Computed values

Task: estimate the PBEsol, harmonic result for Ac3Zn2Si4 (C2/m) (element: Zn).
Answer: DFT-PBEsol per-axis ⟨u²⟩^(1/2) of Zn at T = 298 K 0.091 Å